DFT results

* LuNaSSe (No. 109): DFT (PBEsol) calculated band gap 1.80 eV
* CoAl(10-11) surface (No. 166), 7.0 Å slab: DFT (PBE) calculated band gap 0.00 eV [measured: bulk CoAl (Pm-3m): band gap = 0 eV (metallic, no gap)]